r²SCAN predicts that MnMgSe₂ (space group P4̄m2) has a calculated band gap of 2.89 eV.

r²SCAN predicts that Zr₂MgN₃ (space group Immm) has a calculated band gap of 0.00 eV.

DD-RSH-CAM with spin-orbit coupling gives Cd5P2I4 (space group Cm) a calculated band gap of 2.53 eV.

HSE06 predicts that PtBe₃Te₄ (space group P4₂/mmc) has a calculated band gap of 1.77 eV.

r²SCAN predicts that V₂PbBaCs₂O₈ (space group P2₁) has a calculated band gap of 4.01 eV.

HSE06 gives La3AlO6 (space group Cmc21) a calculated band gap of 5.84 eV.

r²SCAN+U gives MoNbO₄ (space group P2/c) a calculated band gap of 1.91 eV.

r²SCAN+U gives CuY₂KO₄ (space group P3̄m1) a calculated band gap of 3.50 eV.

HSE06 predicts that Nb₂MgTl₄O₈ (space group P3̄1m) has a calculated band gap of 3.20 eV.

r²SCAN+rVV10 gives ordered Hg₀.₇₅Zn₀.₂₅S (space group P4̄3m) a calculated band gap of 0.40 eV.

r²SCAN+rVV10 gives ordered CaTe₀.₅Se₀.₅ (space group R3̄m) a calculated band gap of 1.88 eV.

TASK predicts that W₂As₄Te₃Se (space group Pm) has a calculated band gap of 0.89 eV.

HSE06 predicts that ordered Sn₀.₇₅Ge₀.₂₅Te (space group R3m) has a calculated band gap of 0.57 eV.

GW (G₀W₀@r²SCAN) gives MgS (space group F-43m) a calculated band gap of 5.59 eV.

HSE06 gives chalcopyrite SnCdAs₂ (space group I4̄2d) a calculated band gap of 0.22 eV. Experiment gives SnCdAs2 (I-42d) a band gap of 0.26 eV (chalcopyrite).

DD-RSH-CAM with spin-orbit coupling predicts that ordered Ge₀.₆₂₅Si₀.₃₇₅S₂ (space group P1) has a calculated band gap of 3.44 eV.

r²SCAN predicts that VTa₃Sr₄O₁₂ (space group Im3̄m) has a calculated band gap of 0.00 eV.

r²SCAN+rVV10 gives ZnO (space group P42/mnm) a calculated band gap of 1.16 eV. Measurements on ZnO (phase not stated) find a band gap of 3.25 eV (host of activated phosphor).

r²SCAN gives CuTcSc₂ (space group P4/mmm) a calculated band gap of 0.00 eV.

HSE06 gives Na6PdGe2S8 (space group P-1) a calculated band gap of 2.92 eV.

r²SCAN gives W₄ZrY₇N₁₆ (space group Pm) a calculated band gap of 0.00 eV.

HSE06 predicts that Ga₆Sr₅O₁₄ (space group P2₁/c) has a calculated band gap of 4.76 eV.

r²SCAN gives Sn₂Ni (space group Fm3̄m) a calculated band gap of 0.00 eV.

HSE06 gives CoBO₃ (space group C2/c) a calculated band gap of 3.51 eV.